Zr3O (0001) deposited on MgAl2Se4 (0001) by r2SCAN+rVV10 with HSE06 band edges (remark: this method failed a lab check: a barrier's change between two metals on one substrate) -> barrier height ΦBn 0.173 eV, barrier height ΦBp 1.79 eV
film of trigonal Si3N4 (10-10) on TlBiS2 (01-12) by r2SCAN+rVV10 with HSE06 band edges -> VBO (Si3N4 − TlBiS2) -1.07 eV, CBO (Si3N4 − TlBiS2) 4.68 eV
HfN (100) on top of Cu3Sn (001) by r2SCAN+rVV10 -> work of separation per unit area 1.88 J/m2, minimum interfacial distance 2.89 Å, work function difference (HfN minus Cu3Sn) -2.41 eV
junction between AlAs1−xPx (x = 0.6875) and AlAs1−xPx (x = 0.375), (110) orientation, at the in-plane lattice constant of GaAs by HSE06 with spin–orbit coupling -> CBO (AlAs0.625P0.375 − AlAs0.3125P0.6875) 0.0891 eV, VBO (AlAs0.3125P0.6875 − AlAs0.625P0.375) -0.0887 eV, theoretical band gap of AlAs0.3125P0.6875 1.99 eV, theoretical band gap of AlAs0.625P0.375 1.99 eV
CuGaS2 (110) on top of La2Zr2O7 (110) by r2SCAN+rVV10 -> work of separation per unit area 0.777 J/m2, minimum interfacial distance 1.86 Å, interface dipole 1.54 eV
P63mc BeO(10-10) on Fm-3m RbF(100) by r2SCAN+rVV10 with HSE06 band edges -> VBO (BeO − RbF) 1.23 eV, CBO (BeO − RbF) 3.08 eV
monolayer MoSe2 stacked on monolayer GaTe by HSE06 with r2SCAN's spin-orbit shift -> theoretical band gap of GaTe 2.11 eV, theoretical band gap of MoSe2 1.79 eV
CrO2 (100) on top of Cu2SnTe3 (010) by r2SCAN+rVV10 -> work of separation per unit area 0.784 J/m2, minimum interfacial distance 1.91 Å, work function difference (CrO2 minus Cu2SnTe3) 1.82 eV